formula & space group & system & method & remark & result \\
\hline
gaseous TaBr4⁺ & - & singlet, cation of: tantalum tetrabromide & ωB97X-D3(BJ) & - & Ta–Br distance (center to ligand) 2.343 Å; minimum Br-Ta-Br angle 109 °; largest Br–Ta–Br bond angle 110 ° \\
pair of neutral Ne and Pb atoms in vacuum & - & lowest-lying state found, measured from the free-atom dissociation limit & scalar-relativistic MP2 & not checked against measurements; lacks spin-orbit coupling, which matters here & pair interaction energy at an interatomic distance of 0.9 Å 169.0 eV; pair interaction energy at an interatomic distance of 1 Å 109.4 eV; pair interaction energy at an interatomic distance of 1.1 Å 69.96 eV; pair interaction energy at an interatomic distance of 1.2 Å 44.77 eV; pair interaction energy at an interatomic distance of 1.3 Å 28.80 eV; pair interaction energy at an interatomic distance of 1.4 Å 18.67 eV \\
180° ferroelectric domain wall parallel to (010) in the polar orthorhombic (Pca2_1) phase of Zr$_{0.929}$Ce$_{0.071}$O$_{2}$ & - & tetragonal mode changing sign across the wall, no offset between polar layers, locally Pbca, one random occupation of a 168-site cell & r2SCAN on r2SCAN+rVV10 geometries & not checked against measurements & domain wall energy density -11 mJ/m²; mean barrier for the wall to move one step, held flat (with oxygen crossing the cation plane) 222 mJ/m² \\
one Ge atom filling a monovacancy 4.5 Å beneath the Pd(111) surface & - & - & BEEF-vdW on rescaled rev-vdW-DF2 geometries & the same calculation in rev-vdW-DF2 missed its lab check on pure metals & E$_{sub}$ (Ge replacing Pd, solid Ge and Pd as references) -1.63 eV \\
am-InGaZnO$_{4}$ with a surface OH concentration of 6.9 per nm² & - & Ga atom (bonded to 3 C, and to O of the surface) of intact adsorbed GaMe3, at a coverage of 0.86/nm² & PBEsol ΔSCF on r2SCAN+rVV10 geometries & its lab check passed, but had no case like this; one small patch, and a learned potential made the glass; the surface is metastable, as it has a lower form; at best metastable, as a reacted form is lower & gallium 2p3/2 core-electron binding energy shift (ΔCEBE) from the same level in the substrate -0.57 eV \\
pristine (110) facet of Mo & - & ordered monolayer of the phosphonic acid C10H6F17O3P (R-PO(OH)2 → RPO3H* + ½ H2, R = 1H,1H,2H,2H-perfluorodecyl) & optB88-vdW on rev-vdW-DF2 geometries & not checked against measurements; a small difference, which magnifies errors & incremental reaction energy per added molecule (2.38 → 2.86 nm⁻², negative if exothermic) -4.5 eV; incremental reaction energy per added molecule (2.86 → 3.58 nm⁻², negative if exothermic) -4.2 eV \\
Fd-3m Si with [Te_Si] = 1.5×10²¹ cm⁻³ (3.12% of lattice sites) & - & periodically doped with neutral impurities, r2SCAN cell parameters from before doping, excluding SOC & DFT-r2SCAN & not checked against measurements & change in VBM energy due to doping, with the host atom cores as reference -0.181 eV; VBM spectral weight 95 %; percentage contribution of tellurium to the valence band maximum (VBM) 5.7 %; E$_{C}$(doped) − E$_{C}$(undoped) with the host cores aligned -0.311 eV; unfolded weight at the conduction band edge E$_{c}$ 75 %; Te-projected weight of the conduction-band edge 13 % \\
oxygen vacancy near the HfO$_{2}$/Si(001) interface & - & 3.2 Å inside the a-HfO$_{2}$ layer, measured from interface 2 at the lower Si (001) face, site with 3 Hf neighbours & TASK & one site in one model; one charge is only metastable; the same calculation in HSE06 missed its lab check & E(+1/0) − E$_{V}$, with E$_{V}$ of Si 1.05 eV \\
pair of neutral Ca and Ga atoms in vacuum & - & Ca → Ga (at rest), vs. E$_{lab}$, classical scattering on the repulsive part of V(r), lowest state found & scalar-relativistic r2SCAN & not checked against measurements & nuclear stopping power per unit atomic number density at 157 eV 268 eV Å²; nuclear stopping power per unit atomic number density at 472 eV 462 eV Å²; nuclear stopping power per unit atomic number density at 1575 eV 775 eV Å²; nuclear stopping power per unit atomic number density at 4724 eV 1160 eV Å² \\
SiMe3(NMe2) adsorbed on bare AlN(10-10) & - & coverage 1.08 per nm², reacted: split into SiC4H12N (on Al and N) and CH3 (on Al), 1 Si-C bond opened & r2SCAN+rVV10 & not checked against measurements; other products may be lower & ΔE$_{ads}$, reactive, from the gas phase (exothermic < 0) -3.76 eV \\
a-Ga-Zn-O (cation ratio Ga:Zn = 5:1) & - & O atom (bonded to 2 Ga and 1 Zn; to 1 Ga and 2 Zn without the defect; 2.45 Å from the defect) at interstitial H (charge -1; as H on metal; nearest metals Zn at 1.7 Å, Ga at 1.7 Å, Zn at 3.1 Å, Ga at 3.2 Å and Zn at 3.2 Å) & LAK on r2SCAN geometries & such values missed their lab check; a learned potential made the glass; usually not the lowest form at this charge; includes a lasting rearrangement of the glass & ¹⁷O quadrupolar coupling constant C_Q 4.38 MHz \\
monoclinic Ga$_{2}$O$_{3}$ & - & carbon-for-oxygen substitution (C$_\text{O}$), charge state +4, at the O site coordinated by 3 Ga at 1.84–1.94 Å & DFT-r2SCAN & - & Bader charge of one O atom 4.1 Å from the defect center -1.29 e; Bader charge of one O atom 4.3 Å from the defect center -1.30 e \\
Pt on N's site in free-standing monolayer h-BN & - & - & r2SCAN+rVV10 & - & charge state with the lowest formation energy at midgap E$_{F}$ 0.00 e \\
α-cristobalite SiO2(101) with 4.9 single silanols per nm² & - & band of the C-C stretch of CH3 bonded to C (mixed with the N-C stretch of CH3 bonded to N; 2 modes per cell) at the reacting site after the step O-H* + Hf(NEtMe)4 → O-Hf(NEtMe)3* + HNEtMe, 1.6 nm² cell & r2SCAN+rVV10 & the product may have lower forms & average length of the stretching bonds 1.521 Å; bond-projected interatomic force constant in Cartesian coordinates 18.5 eV/Å²; contribution of the assigned motion to the band 27 % \\
oxygen vacancy in 1:2:1 amorphous In-Ga-Zn oxide (In:Ga:Zn cation ratio) & - & 171-atom model no. 6 & HSE06 + transition-state theory with r2SCAN prefactors & a learned potential made the glass; not checked against measurements & activation energy for defect diffusion (charge +2, 100–400 °C) 1.31 eV; log10 of the diffusion prefactor in cm²/s (charge +2, 100 to 400 °C) -1.5 \\
wurtzite AlN alloyed with Ca and Si at 16.7% and 16.7% of the cation sites, respectively & - & zero external stress, single Al$_{32}$Ca$_{8}$Si$_{8}$N$_{48}$ SQS cell, lowest-lying free (unconstrained) switching path found, 48-f.u. cell & r2SCAN+rVV10 & - & V‡ per cation site 22.55 Å3; c/a ratio at the transition state 1.609; computed electronic band gap (at the transition state) 2.8 eV \\
hexagonal La$_{2}$O$_{3}$ & P-3m1 & molybdenum-for-lanthanum substitution (Mo$_\text{La}$) & DD-RSH-CAM & less sure for a partly filled d or f shell; r2SCAN misplaces the host's 4f levels; the host's gap may be too wide & ε(+3/+2) − E$_{v}$ 2.86 eV; E$_{c}$ − ε(+3/+2) 3.43 eV; ε(+2/+1) − E$_{v}$ 3.81 eV; E$_{c}$ − ε(+2/+1) 2.47 eV; ε(+1/-1) − E$_{v}$ 4.30 eV; E$_{c}$ − ε(+1/-1) 1.98 eV \\
wurtzite AlN alloyed with Mg and Mo at 12.5% and 4.17% of the cation sites, respectively & - & σ = 0, single SQS configuration, Al$_{40}$Mg$_{6}$Mo$_{2}$N$_{48}$ & DFT-PBEsol & the same calculation in r2SCAN+rVV10 missed its lab check & electromechanical coupling coefficient k_t² 11.7 % \\
β-Si3N4 & P63/m & Re on Si's site, net spin 1 μB at charge +2 and 2 μB at charge +1 & DFT-HSE06 & such values missed their lab check & lattice relaxation energy in charge state +2, starting from the relaxed structure of charge state +1 0.78 eV; HR factor, q = +2, starting at the q = +1 geometry 19; effective phonon energy at charge +2, +2/+1 configuration coordinate 33 meV; lattice relaxation energy in charge state +1, starting from the relaxed structure of charge state +2 0.80 eV; HR factor, q = +1, starting at the q = +2 geometry 19; effective phonon energy at charge +1, +2/+1 configuration coordinate 34 meV \\
Si & Fd-3m & ordered alloy with Sn on 1 of 32 Si sites, neutral Si31Sn cell of symmetry I-43m, in shear on (111) along [11-2], other stresses relaxed & RPBE & - & true stress in shear at 1.4% strain 0.73 GPa; true stress in shear at 3.5% strain 1.77 GPa; true stress in shear at 7% strain 3.35 GPa; true stress in shear at 10.5% strain 4.66 GPa; true stress in shear at 14% strain 5.67 GPa; true stress in shear at 17.5% strain 6.38 GPa \\
free-standing (001) slab of polar orthorhombic (Pca21) HfO$_{2}$ with 8 cation layers & - & polar axis: c, cell area: 26 Å², H$_{2}$O uptake: 2 per face per cell, face labels: as-cut polarization & r2SCAN+rVV10 & not checked against measurements; the film left that phase as it relaxed, and what it became depends on the search & effective coordination number (ECoN) of cation layer 7 from the positive polar face 6.8; effective coordination number (ECoN) of cation layer 8 from the positive polar face 6.7 \\
gas-phase dissociative electron attachment e⁻ + MoO(Me-amd) → Mo(Me-amd) + O⁻ & - & Me-amd: N,N'-dimethylacetamidinato & B2GP-PLYP-D3(BJ)//ωB97X-D3(BJ) & not checked against measurements & thermodynamic threshold (T = 0 K) 6.02 eV \\
porous organosilicate glass (SiCOH) with two methyl groups to three Si (modelled as Si27C18O45H54) & - & reaction Si-O + HCl → Si-Cl + H-O of one molecule with one Si-O bond, at one 1.64 Å bond picked for a low transition state, with the attacked Si bonded to 3 O and 1 C, and the leaving O to 2 Si at an angle of 133° to the bond & rev-vdW-DF2 on r2SCAN+rVV10 geometries & the same calculation in r2SCAN+rVV10 missed its lab check on reaction energies; the glass is a bond-switching model & E(product) − E(empty glass) − E(free molecule) 0.07 eV \\
gas-phase ion-pair formation e⁻ + AlCpH2 → AlCpH⁺ + H⁻ + e⁻ & - & - & PBE0-D3(BJ)//ωB97X-D3(BJ) & not checked against measurements & thermodynamic threshold (T = 0 K) 7.98 eV \\
AsH$_{3}$/NiSi(010), clean surface, Pnma setting (b shortest) & - & adsorbed without dissociation, 0.89/nm² & r2SCAN+rVV10 & the thin slab distorts; the surface is metastable, as it has a lower form; at best metastable, as a reacted form is lower in r2SCAN+rVV10 & d$_{min}$(As_ads-Ni_surf) 2.33 Å; largest change in As-H bond length on adsorption -0.009 Å \\
hydroxylated wurtzite ZnO(0001) (5.6 bridging OH nm⁻²) & - & reaction O-H* + SnMe(NMe2)3 → O-SnMe(NMe2)2* + HNMe2 (first ligand exchange), 1.08 nm² simulation cell & HSE06-D3(BJ)//r2SCAN+rVV10 & not checked against measurements; the polar slab has an unscreened field & adsorption energy before reaction (negative if bound) -1.99 eV; reaction energy from separated reactants to separated products -1.73 eV; reaction energy from separated reactants to adsorbed products, before desorption -2.14 eV; product desorption energy 0.41 eV \\
layer of adsorbed Al(CH$_{3}$) on aluminum-terminated Al$_{3}$Ti (110) & - & periodic surface cell of 1.4 square nanometres & rev-vdW-DF2 & not checked against measurements; at best metastable in rev-vdW-DF2 & E$_{form}$ per adsorbate (mean, 12.1 nm⁻², reference states Al(s), CH$_{4}$(g), H$_{2}$(g)) 0.72 eV; E$_{form}$ per adsorbate (mean, 12.9 nm⁻², reference states Al(s), CH$_{4}$(g), H$_{2}$(g)) 0.83 eV \\
amorphous form of In$_{2}$O$_{3}$ & - & In atom (bonded to 5 O at 2.02 to 2.19 Å), defect-free, melt-quenched sample 4 & LAK on r2SCAN geometries & such values missed their lab check, which had only other elements; a learned potential made the glass; the sign means little, as η is near 1 & ¹¹⁵In C_Q -185 MHz \\
O_N substitution in the TiN(001)/amorphous ZrO$_{2}$/TiN(001) sandwich & - & at interface 1, in the electrode monolayer next to the oxide, with 5 Ti–defect bonds, 8.6×10¹³ cm⁻² & LAK & one site in one model; not checked against measurements & E^f at E$_{F}$ of the metal electrode, vs. O$_{2}$ and N$_{2}$ molecules -2.25 eV \\
gaseous WOCl4 & - & 10 Pa mixed with 100 Pa of N$_{2}$ & unimolecular rate theory on CCSD(T)//PBE0-D3(BJ) & the same calculation in ωB97M-V missed its lab check on main-group rates & log10(k$_{max}$ / s⁻¹) for total one-step unimolecular decomposition at 100 °C, with k$_{max}$ an upper bound -20.4; log10(k$_{max}$ / s⁻¹) for total one-step unimolecular decomposition at 200 °C, with k$_{max}$ an upper bound -12.6; log10(k$_{max}$ / s⁻¹) for total one-step unimolecular decomposition at 300 °C, with k$_{max}$ an upper bound -7.8; log10(k$_{max}$ / s⁻¹) for total one-step unimolecular decomposition at 400 °C, with k$_{max}$ an upper bound -4.6; T(k$_{tot}$,upper = 0.01 s⁻¹) for one-step unimolecular decomposition 515 °C \\
Al3V & I4/mmm & off-center Cl on V's site, D022 structure & RPBE & not checked against measurements & relative formation energy of Cl (most stable site = 0) under extreme Al-rich conditions, at which a native defect forms at no energy cost 0.00 eV; relative formation energy of Cl (most stable site = 0) under extreme V-rich conditions, at which a native defect forms at no energy cost 0.62 eV; defect formation energy relative to the lowest-energy Cl site, with chemical potentials halfway between their extremes 0.00 eV \\
Cl on O's site in amorphous In-Zn oxide (In:Zn = 1:2) & - & at an O site originally bonded to Zn at 1.92 Å, Zn at 1.99 Å, Zn at 2.08 Å, In at 2.10 Å, Fermi level at the conduction band minimum, against ½Cl2 and ½O2 & HISS & a learned potential made the glass; not checked against measurements; one site in one model & E$_{f}$ (q = +1) 1.61 eV \\